First-principles data

With PBEsol, with independent particles, we obtain for Bi₂La₄Sn (I-42d) (gap: HSE06, wavelength: 193, period: 100, width: 30, height: 150) a n_film(193 nm) of 0.92 and a film extinction coefficient at 193 nm of 2.24.
Calculations on GeNbSc (P4/nmm) with GGA-PBEsol yield a magnetic moment of 0.00 Bohr magnetons per atom.
With r2SCAN+rVV10, we obtain for the paraelectric Bi₂O₉SrTa₂ (101) surface (I4/mmm) a surface energy σ of 1.25 J m-2.
Calculations on Re₂SSe₃ (P-1) with r2SCAN+rVV10 yield an atomic volume of 20.4 Å3/atom.
Calculations on GaGeBr (Cmcm) with r²SCAN yield a magnetic moment of 0.00 Bohr magnetons per atom.
Calculations on Na2CuO2 (Immm) with r²SCAN yield a crystal density of 3.64 g cm⁻³, an E_hull (compound itself excluded from the hull) of 25 meV atom⁻¹ and a cohesive energy of 3.57 eV/atom.
With r2SCAN+U, we obtain for FeLa₃O₆ (Cmc2₁) a modulus of rigidity (G) of 47 GPa and a Young modulus of 125 GPa.
With r2SCAN+rVV10, we obtain for the In₃Sb₂Te (103) surface (Immm) an electron work function of 4.58 eV.